First-principles data

With HSE06 hybrid DFT, we obtain for ordered AgBr0.5Cl0.5 (No. 123) (remark: doubtful: it includes the strain energy of another functional's geometry) a formation energy referenced to the Fm-3m phases of AgCl and AgBr of 4.801 meV/atom.